Computed values

compound; case; functional; result
the second intermediate in the aqueous oxidation of the Ga-P bond of GaCl2(H2O)-PH2 (a cluster model of GaP) by H2O2; "3 further explicit waters, etchant at 1 mol/L, multistep oxidation; at this point: with the bond whole and a new group other than water on the metal"; B3LYP-D4/C-PCM; Ga-P distance (bond to the leaving group) 2.540 Å
the first transition state in the aqueous oxidation of the Ga-P bond of Ga(OH)2(H2O)-PH2 (a cluster model of GaP) by H2O2; "4 further explicit waters, etchant at 1 mol/L, multistep oxidation; at this point: Ga-O forms and 2 H transfers"; B3LYP-D4/C-PCM; "Ga-P distance (bond to the leaving group) 2.334 Å; magnitude of the imaginary frequency 1024 cm-1; Ga-O distance (forming bond) 2.232 Å; angle between the forming bond and the bond to the leaving group 92 degrees"